a shorted capacitor of tetragonal (P4mm) BaTiO3 (001) between Pt(001) electrodes, 17 cation planes thick, ending in BaO, fcc Pt strained to fit the film, abrupt single-domain model, with La in place of all the outermost cations at its top interface, polarized away from the top interface by RPBE on r²SCAN+rVV10 geometries (remark: the same calculation in HSE06 missed its lab check) => electron barrier (interface that the polarization points away from) 0.92 eV, electron barrier (interface that the polarization points toward) 1.07 eV, hole barrier (interface that the polarization points away from) 0.99 eV, hole barrier (interface that the polarization points toward) 0.85 eV